Computed values

PBEsol predicts that Cs<sub>2</sub>BrClF<sub>12</sub> (R-3, rhombohedral) has an excess enthalpy over a mechanical mixture of R-3 CsClF<sub>6</sub> and R-3 CsBrF<sub>6</sub> of 0.178 meV per atom.